Z phase (NbCrN), selenium incorporated on the nitrogen sublattice, 1 in 8 by vdW-DF3-opt1 (remark: doubtful: it includes the strain energy of another functional's geometry) => energy of substitution 4.99 eV
MgB2F8 (C2/m) by r²SCAN+D3(BJ) => electron effective mass 0.64 m0
BaCdS2O8 (P-1) by MACE-MPA-0 (machine-learned potential) => volume per atom 14.3 Å³ per atom
AgCu4Zn5 (P4/mmm), (110) face, 4.0 Å film by r²SCAN+D3(BJ)-ATM => work function 4.44 eV
Hf4SiP (P4/mcc) by DFT (PBEsol) => electronic DOS in a window of about ±0.4 eV centered on the Fermi energy 0.399 states/eV per atom, shear modulus (VRH average) 107.5 GPa, Hill-averaged Young's modulus 261.8 GPa, C11 286.8 GPa, C12 91.91 GPa, C13 91.40 GPa
TaWS3Se, sheet by mBEEF (remark: doubtful) => work function 5.89 eV
Pd5AuIn2 (I4/mmm), neutral palladium monovacancy (next to 4 In and 8 Pd), 32-atom cell by MGGAC (remark: doubtful) => electronic DOS in a window of about ±0.4 eV centered on the Fermi energy 0.381 states/eV per atom
Ta2WB2 (P4/mbm), (100) surface, 18.2 Å film by vdW-DF3-opt1 => work function 4.52 eV
Sn3PbF12 (P4/mmm) by DFT (r2SCAN) (remark: doubtful: the cell and its end members may not have kept one structure) => energy of mixing ΔE_mix (reference states: SnF3 and PbF3, both in space group Fm-3m) -21.74 meV atom⁻¹
TaS5 (P21/m), sheet, 1 layer by MACE-MPA-0 (machine-learned potential) (remark: doubtful: it includes the strain energy of another functional's geometry) => formation energy from the elements -0.46 eV per atom
V6Cr5Al (Immm), iron incorporated on the vanadium sublattice (next to 2 Al, 6 Cr and 6 V), 8.33% Fe by hybrid DFT (HSE06) => electronic DOS in a window of about ±0.4 eV centered on the Fermi energy 0.504 states/eV per atom
BaAu2SiSe4 (I222) by hybrid DFT (HSE06) => calculated lowest direct bandgap 1.939 eV